Simulation summary

With ωB97X-D3(BJ), we obtain for the gas-phase PtF6···BCl3 adduct formed prior to ligand exchange to PtClF5 and BCl2F (triplet) a boron–fluorine distance for the bond that the reaction forms of 1.42 Å and a Mayer bond index of the B-F bond that the reaction creates of 0.86.

Calculations on the reactant complex of the gas-phase ligand exchange NbH3F2 + BH3 → NbH4F + BH2F (singlet) with ωB97X-D3(BJ) yield a boron–fluorine distance for the bond that the reaction forms of 3.15 Å and a Mayer bond index of the B-F bond that the reaction creates of 0.00.